Computed values

| formula | symmetry | method | harmonic average of the effective mass of holes over crystal directions [m_e] |
|---|---|---|---|
| LuScB2S6 | R-3 | r2SCAN meta-GGA | 0.619 |